Calculated properties

| crystal | space group | case | method | remark | result |
|---|---|---|---|---|---|
| ordered Ge0.5Si0.5O2 | P-421m | - | SevenNet-l3i5 (machine-learned potential) | - | average volume per atom 8.8 A^3/atom |
| SiCl2 | Pnma | P replacing Si (P_Si), 1/8 substitution | r2SCAN+D3(BJ) | - | a-axis length 6.355 angstrom; cell length b 4.077 angstrom; lattice constant c 12.67 angstrom; avg. dopant–NN distance (2 neighbors) 2.022 angstrom; relative variation of the volume per atom -0.554 % |
| CaAg2In | Fm-3m | (110) surface, 7.3 Å film | PBEsol | - | vacuum work function 3.56 eV |
| PbCdSnSe3 | C2 | - | mTASK | - | onset of the high-absorption region (α ≥ 10/μm) 1.881 eV; R(589 nm) 41.14 %; refractive index at 589 nm 4.284; extinction coefficient κ (λ = 589 nm) 1.092; refractive index at 193 nm 1.002; extinction coefficient κ (λ = 193 nm) 1.792 |
| BaV2F6 | P-31m | (11-20) surface plane, 11.0 Å thin film | r²SCAN | not the ground state | maximum site-projected spin moment 2.427 Bohr magnetons |
| Hf4SiC2 | P21/m | neutral Hf vacancy (V_Hf) (3-fold site), supercell size: 28 atoms | r2SCAN+SOC | - | DOS within ~0.4 eV of EF 0.408 states/eV per atom |
| LiScRhSb | F-43m | neutral Sb vacancy (V_Sb), supercell size: 64 atoms | N12-SX | - | calculated widest gap in the density of states around EF 0.725 eV; maximum site-projected spin moment 0.179 Bohr magnetons |
| TiNi4Al5 | P4/mmm | Co replacing Ni (Co_Ni) (site 2 of 2), 1/16 substitution | HSE06 | doubtful: it includes the strain energy of another functional's geometry | substitutional energy 0.87 eV |
| Ta2Ni3 | P4/nmm | (100) surface, 4.7 Å film | r²SCAN | - | calculated VBM–CBM gap 0.00 eV |
| Ti4AuIn3 | P4/mmm | - | HISS | - | calculated VBM–CBM gap 0.00 eV |
| chalcopyrite CdGeAs2 | I-42d | Cr substituting for Ge, 25% Cr | r²SCAN | - | a-axis length 5.959 angstrom; lattice constant c 11.31 angstrom; avg. dopant–NN distance (4 neighbors) 2.392 angstrom; relative variation of the volume per atom -0.809 % |
| Rb2Co2NiS4 | Fmmm | Fe replacing Ni (Fe_Ni), 1/4 substitution | r²SCAN | - | substitutional energy 0.22 eV |